Simulation summary

| compound | case | theory | remark | core-level In 3d5/2 binding energy (from the vacuum level of the adsorbate-free surface, calibrated to one measured line) [eV] |
|---|---|---|---|---|
| bare, unpassivated amorphous InGaZnO4 | surface In atom (bonded to 4 O, and to Cl of the adsorbate; 1.2 Å below the adsorbate-free surface's top heavy atom) beside intact adsorbed ZrCl4, coverage 0.86 per nm² | r2SCAN ΔSCF on r2SCAN+rVV10 geometries | its lab check passed, but had no case like this; one small patch, and a learned potential made the glass; its calibration, in a metal, may not carry over | 450.67 |